compound & space group & theory & remark & result \\
\hline
monoclinic Cu₃Pt₄Mn₂ & C2/m & r2SCAN meta-GGA & - & N(E_F) including spin-orbit coupling 0.36 per eV per atom; E_coh (SOC) 4.70 eV atom⁻¹ \\
monoclinic W₂Gd₂O₉ & P2₁/c & r²SCAN shifted to the HSE06 gap & - & n at 589 nm along the indicatrix axis 43° from the crystallographic c axis 2.19; refractive index along the b axis at 589 nm 2.23; refractive index n at 25° from [100] (λ = 589 nm) 2.31 \\
trigonal FeNiAgF₆ & P3̄1c & r²SCAN+U & - & m* of holes parallel to the (001) plane 9.5 m_0; c-axis hole mass m_h,c 5.9 m_0 \\
cubic CsMgPO₄·6H₂O & - & r2SCAN meta-GGA & - & d_NN(H–O) 0.99 Å; d_NN(P–O) 1.55 Å; d_NN(Mg–O) 2.06 Å; d_NN(Cs–O) 3.57 Å \\
Y6AgTe3Se2 & C2/m & r²SCAN+rVV10 & - & average QTAIM atomic volume of Ag 36.8 Å³; average QTAIM atomic volume of Y 16.8 Å³; average QTAIM atomic volume of Te 39.8 Å³; average QTAIM atomic volume of Se 32.4 Å³ \\
Lu5Ir2 & C2/c & r2SCAN meta-GGA & - & maximum ρλ over the transport axes 46.1 ×10⁻¹⁶ Ω m² \\
tetragonal Ga₂Ni₉V & P4/mmm & r2SCAN meta-GGA & - & bulk modulus B_0 216 GPa \\
tetragonal In₂MgTe₄ & P4̄2m & r²SCAN+rVV10 & - & ratio of bulk modulus to shear modulus 2.03; P-wave velocity V_P 3.11 km s⁻¹; shear sound velocity 1.69 km s⁻¹; average acoustic velocity 1.89 km s⁻¹; Debye temperature θ_D 172 K; minimum lattice thermal conductivity κ_min 0.34 W/m·K \\
monoclinic Rb₈O₃Cl₂ & C2/m & r²SCAN + SOC & - & valence-band spin splitting 0.00 meV; valence-band spin-splitting constant 0.00 eV Å; conduction-band spin splitting 0.00 meV; k-linear conduction-band spin-splitting coefficient 0.00 eV Å \\
tetragonal Bi₂PdTi₄ & I4/mcm & r2SCAN meta-GGA & metallic, and in good metals electrons carry most of the heat & ratio of bulk modulus to shear modulus 1.95; P-wave velocity V_P 4.13 km s⁻¹; shear sound velocity 2.28 km s⁻¹; average acoustic velocity 2.54 km s⁻¹; Debye temperature θ_D 277 K; minimum lattice thermal conductivity κ_min 0.65 W/m·K \\
SrRhIrAs2 & I-4m2 & r2SCAN meta-GGA & - & computed electronic band gap E_g with SOC included 0.00 eV \\
BaAgSeBr & R-3m & r²SCAN + SOC & - & spin-orbit split-off energy 0.18 eV; valence-band spin splitting 0.00 meV; valence-band spin-splitting constant 0.00 eV Å; conduction-band spin splitting 0.00 meV; k-linear conduction-band spin-splitting coefficient 0.00 eV Å \\
tetragonal Sn₂KI₅ & I4/mcm & r²SCAN+rVV10 & - & number of 3p electrons per potassium atom in filled states 6.0; barycentre of the filled part of the K 3p band referenced to the valence band edge E_v -13.19 eV; number of 5s electrons per tin atom in filled states 1.9; barycentre of the filled part of the Sn 5s band referenced to the valence band edge E_v -5.34 eV; number of 5p electrons per tin atom in filled states 1.7; number of 5p electrons per iodine atom in filled states 5.3 \\
tetragonal In₃Hf₁₂Mg & P4/mmm & r2SCAN meta-GGA & - & imaginary part of the interband dielectric function at 0.5 eV 64; imaginary part of the interband dielectric function at 0.75 eV 57; imaginary part of the interband dielectric function at 1 eV 57; imaginary part of the interband dielectric function at 1.25 eV 43; imaginary part of the interband dielectric function at 1.5 eV 31; imaginary part of the interband dielectric function at 2 eV 23 \\
FrYbI3 & Cmcm & r²SCAN+rVV10 & - & energy above hull (E_hull) 0.0 meV/atom; mass per unit volume 5.94 g/cm^3; formation energy per atom including spin-orbit coupling -1.716 eV atom⁻¹ \\
RbPdPSe4 & I4/mcm & r²SCAN+rVV10 & - & zz component of the Se electric-field-gradient tensor in its principal axis system 39.4 ×10²¹ V/m²; EFG asymmetry parameter η at the Se site 0.82 \\